Calculated properties

## β-Si3N4 [P63/m], C on Si's site, charge +1, Cs symmetry, local vibrational mode: the 2nd highest of 2
RPBE at r²SCAN's lattice results
harmonic wavenumber ν̃: 1197 1/cm

## polar dissociation of an isolated GeFCl2 molecule to GeFCl⁺ and Cl⁻ by electron impact
CCSD(T)//ωB97X-D3(BJ) results
remark: not checked against measurements
Eth (thermochemical, 0 K): 8.99 eV

## dissociative electron ionisation of an isolated CHF2OCH3 molecule into CHF2OCH2⁺, atomic hydrogen and 2 outgoing electrons, parent molecule: difluoromethyl methyl ether
ωB97M-V//ωB97X-D3(BJ) results
Eth (thermochemical, 0 K): 11.92 eV

## polar orthorhombic (Pca21) Hf0.5Zr0.5O2 with Ga on 12.5% of the cation sites and compensating vacancies on 3.12% of the O sites, at zero stress, single quasirandom Hf14Zr14Ga4O62 supercell without domain walls, tensor axes: 1 long axis, 3 along P (P = 0 in fluorite)
r²SCAN+rVV10 results
remark: not checked against measurements
stiffness matrix element C11: 317 GPa
stiffness matrix element C22: 364 GPa
stiffness matrix element C33: 369 GPa
stiffness matrix element C23: 126 GPa
stiffness matrix element C13: 95 GPa
stiffness matrix element C12: 123 GPa

## the reaction Ta(NH)Cl3* → Ta(HCl)NCl2* on N-terminated ε-TaN(10-11)
rev-vdW-DF2 results
remark: this method missed its lab check; no saddle, and the path may rise further
E_max(proposed path) − E(adsorbed reactant): 1.77 eV

## TaCl5 on bare C54-phase TiSi2(001), molecularly adsorbed at 0.64 per nm²
rev-vdW-DF2 results
remark: not checked against measurements; the thin slab distorts; the surface is metastable, as it has a lower form; at best metastable, as a reacted form is lower in r2SCAN+rVV10
E_ads (negative for stable adsorption): -4.85 eV

## amorphous HfO2 surface bearing 6.7 OH groups per nm², reaction [C5H7O2]* + HfI4 → I* + [C5H7O2]HfI3* at a full inhibitor layer of acetylacetone (enol) (bound by Hacac + OH* → C5H7O2* + H2O; 3.3 per nm²), less one molecule per cell,, surface cell area 1.19 nm²
optB88-vdW//r²SCAN+rVV10 results
remark: not checked against measurements; one patch of a glass that a learned potential made
energy of the adsorbed products relative to the separated reactants: 0.04 eV

## single gas-phase pair of neutral Na and Tc atoms, lowest state found, impact parameter b = 0, vs. Ecm
scalar-relativistic CCSD(T) results
remark: not checked against measurements; less sure, as one determinant describes the pair poorly
closest-approach distance at 1 eV: 2.083 Å
closest-approach distance at 3 eV: 1.850 Å
closest-approach distance at 300 eV: 0.702 Å

## low-density a-InGaZnO4 (ρ = 4.75 g/cm³), In atom (bonded to 4 O; to 5 O without the defect; 2.32 Å from the defect) at an O vacancy (charge +2; the missing O was bonded to 2 In and 1 Ga; nearest metals In at 2.1 Å, In at 2.3 Å, Ga at 2.7 Å, Ga at 3.3 Å and Ga at 3.9 Å)
HSE06 on r²SCAN geometries results
remark: such values missed their lab check, which had only other elements; a learned potential made the glass
¹¹⁵In quadrupole coupling C_Q (eQV_zz/h): -323 MHz

## uncovered (0001) face of cobalt, C atom (in CH3; bonded to 3 H, and to 3 Co of the surface) of reacted AlMe2Cl (split into CH3Al (on Co), CH3 (on Co) and Cl (on Co)), adsorbate coverage of 1.19 per nm²
RPBE ΔSCF on r²SCAN+rVV10 geometries results
remark: not checked against measurements; other products may be lower
C 1s core-level shift with respect to C bound to 3 H and Al in gaseous dimethylaluminum chloride, after addition of the adsorbate-free surface work function: -1.21 eV

## the reaction CH2NC* → CH2* + CN* on Mo(110)
optB88-vdW//rev-vdW-DF2 results
remark: not checked against measurements
ΔE of reaction with adsorbates at infinite separation: -1.15 eV

## Zr5Sn3P [#193], r2SCAN-optimized geometry
PBEsol results
resistivity–mean free path product for transport along a, constant-λ approximation: 33.1 ×10⁻¹⁶ Ω m²
c-axis ρ₀λ figure of merit in the constant-mean-free-path approximation: 16.7 ×10⁻¹⁶ Ω m²
ρλ product (constant mean free path, from the direction-averaged conductivity): 25.0 ×10⁻¹⁶ Ω m²

## amorphous solid CaSi2, melted and then quenched
r²SCAN on PBEsol geometries results
remark: a learned potential made the glass
density of states at the Fermi level: 0.20 states/(eV atom)
energy above the R-3m crystal: 0.200 eV/atom

## O-doped GaN (P63mc, 1.39% of N sites substituted, 6.1×10²⁰ cm⁻³), periodically repeated neutral dopants, lattice constants fixed at the undoped r2SCAN values, no SOC
r2SCAN results
remark: not checked against measurements
theoretical band gap of the pristine host: 2.326 eV

## wurtzite AlN with Be on 16.7% of the cation sites and Si on 16.7% of the cation sites, stress-free, one quasi-random Al32Be8Si8N48 cell
r²SCAN+rVV10 results
c-axis longitudinal speed of sound under open-circuit conditions: 11.20 km s⁻¹

## O dangling bond (single Si back-bond) near SiO2 on Si(001), model no. 4, 7.4 Å into the a-SiO2 from interface 1
HSE06 results
remark: one site in one model; this method missed its lab check
isotropic hyperfine coupling constant A_iso of the 17O nucleus with the most spin density, charge state 0: -34.8 MHz

## TiO2 (rutile), (100) film strained 50% of the way to the lattice of WO2, space group Pnnm, the ideal rutile cell's axes
PBEsol on r²SCAN+rVV10 geometries results
remark: this method missed its lab check; its symmetry isn't settled
ε∞ along a: 7.00
ε∞ along b: 7.26
optical permittivity ε∞ along c: 8.84

## the gas-phase reaction cyclo[C(CH2CH3)CH2CH2CH2CH2CH] → cyclo[C(CH2CH3)CHCH2CH2CHCH] + H2
rev-vdW-DF2//PBE0-D3(BJ) results
remark: not checked against measurements
enthalpy change for the reaction at 298 K: 98.7 kJ/mol

## p(2×2)-O/Ir(111) (0.25 ML, fcc hollow), O atom (bonded to Ru) of intact adsorbed RuO4, adsorbate coverage of 0.98 per nm²
PBEsol ΔSCF on r²SCAN+rVV10 geometries results
remark: its lab check passed, but had no case like this; a bond of the surface opens
O 1s core-electron binding energy (CEBE) from EF on a scale anchored to one measured line: 529.55 eV

## single gas-phase pair of neutral Na and Kr atoms, lowest-lying state found, taken as positive with the positive pole at Kr
scalar-relativistic r²SCAN results
dipole moment with the atoms 1.1 Å apart: 2.21 D
dipole moment with the atoms 1.2 Å apart: 2.03 D
dipole moment with the atoms 1.3 Å apart: 2.00 D
dipole moment with the atoms 1.4 Å apart: 2.13 D
dipole moment with the atoms 1.5 Å apart: 2.34 D
dipole moment with the atoms 1.6 Å apart: 2.55 D

## uncovered (0001) face of ruthenium, surface Ru atom (bonded to H and 9 Ru, and to C of the adsorbate; 0.1 Å above the adsorbate-free surface's top heavy atom; one of 4 alike) beside reacted HfCp2Me2 (split into C11H13Hf (on Ru) and CH3 (on Ru)), adsorbate coverage of 0.99 per nm²
r²SCAN on r²SCAN+rVV10 geometries results
remark: other products may be lower
Bader atomic charge q(Ru) in the electronic ground state: 0.00 e
Q_Bader of Ru (final state, incl. core-hole charge): -0.26 e
highest minus lowest initial-state Ru 3d5/2 core-level shift (CLS) among like atoms: 0.05 eV

## gas-phase dissociative electron attachment e⁻ + AlMeI2 → AlI2 + CH3⁻
B2GP-PLYP-D3(BJ)//ωB97X-D3(BJ) results
remark: not checked against measurements
Eth (thermochemical, 0 K): 3.36 eV

## aqueous conversion of [Cu(H3SiO4)(OH)(H2O)3] (square pyramidal, doublet, ligand bound by 1 O, protonated at O ×3) to [Cu(H3SiO4)(OH)(H2O)2] (square planar, doublet, ligand bound by 1 O, protonated at O ×3), balanced by liquid water; ligand, in any protonation state: silicate
PBE0-D3(BJ)/SMD//B3LYP-D4 with no outer waters results
remark: not checked against measurements
standard Gibbs free energy change at 25 °C: 1.2 kJ/mol

## single gas-phase pair of neutral Na and S atoms, lowest potential curve found, separated-atom asymptote set to zero
scalar-relativistic Hartree-Fock results
remark: not checked against measurements
interaction potential at an internuclear distance of 1.5 Å: 7.622 eV
interaction potential at an internuclear distance of 1.6 Å: 4.958 eV
interaction potential at an internuclear distance of 1.8 Å: 1.587 eV
interaction potential at an internuclear distance of 2 Å: -0.097 eV
interaction potential at an internuclear distance of 2.2 Å: -1.089 eV

## amorphous In-Zn oxide (In:Zn = 1:3), O atom (bonded to 4 Zn at 1.91 to 2.00 Å), defect-free, quenched sample 2
HSE06 on r²SCAN geometries results
remark: such values missed their lab check; a learned potential made the glass
C_Q(¹⁷O): -1.29 MHz

## the gas-phase reaction ZnCl(Me-amd) → ZnCl + Me-amd, Me-amd: N,N'-dimethylacetamidinato
a collision-limit estimate on PBE0-D3(BJ) results
remark: not checked against measurements
log10 k∞ (s⁻¹), upper bound, 200 °C: -19.5
log10 k∞ (s⁻¹), upper bound, 300 °C: -12.8
log10 k∞ (s⁻¹), upper bound, 400 °C: -8.2

## clean (110) facet of W, reaction Mo(PhEt)2 → C16H19Mo* + H* (by C-H scission; Mo(PhEt)2 = bis(ethylbenzene)molybdenum) at a full inhibitor layer of bis(dimethylamino)dimethylsilane (bound by SiMe2(NMe2)2 → SiC4H12N* + C2H6N*; 1.3 per nm²), less one molecule per cell,, surface cell area 1.48 nm²
rev-vdW-DF2//r²SCAN+rVV10 results
remark: not checked against measurements; crowded by its periodic images
surface reaction barrier starting from the adsorbed state: 0.52 eV

## Si-rich hydrogenated amorphous silicon nitride (a-SiN:H, 13 at.% H, Si52N56H16 supercell), reaction Si-Si + H2O → Si-OH + H-Si of one molecule with one Si-Si bond, mean value for 3 representative bonds
PBE0-D3(BJ) on r²SCAN+rVV10 geometries results
remark: barely checked against measurements; the glass is a bond-switching model; probably about 0.2 eV too low, to judge by coupled cluster on molecules; many such bonds gave no path; at some sites the attacked bond doesn't fully break
ETS (vs. free gas + empty glass): 1.65 eV
barrier to reaction from the molecule's energetically most favourable state beside the bond: 1.62 eV

## a regular O atom near the interface of amorphous Al2O3 on amorphous InGaZnO4, 1.6 Å into the amorphous InGaZnO4 from interface 2, total charge +1, reaction: O-H → H on another O, sought towards the channel's middle
HISS + transition-state theory with a kT/h prefactor results
remark: one path at one site in one model; an end point may not be fully relaxed; may include a change elsewhere in the stack; the products have a lower arrangement; not checked against measurements
common logarithm of the zero-point-corrected back-reaction rate in s⁻¹ at 125 °C: 7.9
common logarithm of the zero-point-corrected back-reaction rate in s⁻¹ at 400 °C: 10.2

## HCl-induced Si–O bond scission in Si(CH3)(OH)2–OSiH3 (low-k OSG cluster model) in water, associative mechanism, 3 additional explicit waters, preformed etchant complex at 1 mol/L
r²SCAN-D4/SMD//B3LYP-D4 results
remark: this method missed its lab check
effective activation Gibbs energy at 25 °C (maximum rise above the lowest preceding minimum, reactants included): 91.9 kJ/mol
log10 of the per-bond transition state theory rate in s⁻¹ at 25 °C with 1 M preformed etchant complex: -3.3

## single gas-phase pair of neutral B and Te atoms, lowest state found, impact parameter b = 0, vs. Ecm
scalar-relativistic LDA results
remark: not checked against measurements
closest-approach distance at 1000 eV: 0.4057 Å
closest-approach distance at 3000 eV: 0.2558 Å

## α-Al2O3 [R-3c], vacancy of Al next to interstitial H, in its lowest form at each charge
HSE06 results
remark: not checked against measurements
relaxation volume (charge state -1, electron reservoir at the VBM): 3.8 Å³
relaxation volume (charge state -1, electron reservoir at the CBM): -4.4 Å³